{"formula": "PbAl2Zr4", "sg": "Cmmm", "xc": "r2SCAN", "volume per atom [Å3/atom]": 20.9}
{"formula": "Co6ScCe2", "sg": "P-3m1", "case": "NSP calculation", "xc": "PBE", "volume per atom [Å3/atom]": 14.3}